Simulation summary

formula  symmetry  system  method  volume [Å³/atom]
Ge7Si  P3m1, no. 156  under biaxial strain of +3% in the (0001) plane  PET-MAD-S 1.6 (machine-learned potential)  24